Rb$_8$IBr$_4$Cl$_3$ (No. 166); r2SCAN+rVV10; hole eff. mass (ab plane): 8.8 m0; effective mass of holes in the c direction: 3.2 m0
Y$_3$RhGa$_3$Si$_2$ (No. 189); r2SCAN; formation enthalpy: -0.9 eV per atom
anti-ThCr2Si2-type Er$_2$BiO$_2$; r2SCAN (remark: metallic, and in good metals electrons carry most of the heat); B/G: 2.11; speed of sound (longitudinal): 3.66 km/s; transverse sound velocity: 1.97 km/s; v$_m$: 2.20 km/s; Debye temperature θ$_D$: 244 K; κ$_L$,min: 0.58 W/(m K)
1T-LiTiS$_2$; r2SCAN; B/G: 1.28; speed of sound (longitudinal): 6.36 km/s; transverse sound velocity: 3.94 km/s; v$_m$: 4.34 km/s; Debye temperature θ$_D$: 512 K; κ$_L$,min: 1.2 W/(m K)